compound, case, functional, remark, A_iso(⁶⁹Ga) [MHz], "principal hyperfine parameter Aii(⁶⁹Ga), smallest by absolute value [MHz]", intermediate-magnitude principal value of the ⁶⁹Ga hyperfine tensor [MHz], largest-magnitude ⁶⁹Ga A-tensor principal component [MHz]
amorphous Ga-Zn-O with Ga:Zn = 5:1, "Ga atom (neighbours O at 1.88, 1.88 and 1.94 Å; H at 1.61 and 2.03 Å; nearest metal Ga at 3.00 Å; 1.61 Å from the defect) at an O vacancy holding two H (charge +1; as two H on metals; the missing O was bonded to 2 Ga and 1 Zn; nearest metals Ga at 1.8 Å, Ga at 2.2 Å, Zn at 2.3 Å, Ga at 2.9 Å and Ga at 3.2 Å)", r2SCAN meta-GGA, a learned potential made the glass; the structure isn't a minimum in HSE06; this method's Ga and In couplings were 30 to 70% too small in two measured radicals; the isotropic part lacks core polarization; this form is never the stable one in HSE06, -187, -160, -197, -204